Computed values

According to transition-state theory on rev-vdW-DF2//r²SCAN+rVV10 (no better than guessing on published processes), the initial uptake of tricarbonyl(2,3-dimethylbutadiene)ruthenium with no inhibitor on bare NiSi(010), in the setting Pnma, whose b is the shortest axis versus methylated amorphous SiO2 (a model of SiOCH), with 2.8 Si-CH3 and 1.4 OH per nm² (precursor at 10 Pa) (remark: this method missed its lab check on sticking probabilities; first steps on ideal surfaces, not a film's selectivity; one patch of a glass that a learned potential made; the slab has a lower form; the slab may have a lower form; this approach missed its lab check on selectivity; uptake on SiOCH may be too low) has a log₁₀(r(NiSi(010))/r(SiOCH)), T = 150 °C of 14.3.